Simulation summary

r2SCAN + SOC run on monoclinic V2AgLiO4F4 (No. 13) (remark: The holes are so heavy that they may hop rather than move in bands, which the calculation assumes) finished: undoped conductivity over relaxation time (900 K) = 3.7e-05 ×10¹⁸ per Ω m s
r2SCAN + SOC run on monoclinic LaP5 (No. 11) (remark: The undoped crystal's own electrons and holes change the coefficient by 10 μV/K or more up to 10¹⁸ per cm³ at 300 K, up to 10¹⁹ at 600 K and up to 10²⁰ at 900 K, and the second set's often at heavier doping and lower temperature too. Those values, of which some even have their sign reversed, hang on the gap, and on giving electrons and holes the same relaxation time. r2SCAN usually makes a gap too narrow. HSE06 gives these bands a gap of 0.61 eV) finished: undoped conductivity over relaxation time (best conducting, 300 K) = 0.0089 ×10¹⁸ per Ω m s, undoped conductivity over relaxation time (best conducting, 600 K) = 0.50 ×10¹⁸ per Ω m s, undoped conductivity over relaxation time (best conducting, 900 K) = 2.4 ×10¹⁸ per Ω m s, undoped conductivity over relaxation time (second, 300 K) = 0.0066 ×10¹⁸ per Ω m s, undoped conductivity over relaxation time (second, 600 K) = 0.39 ×10¹⁸ per Ω m s, undoped conductivity over relaxation time (second, 900 K) = 1.9 ×10¹⁸ per Ω m s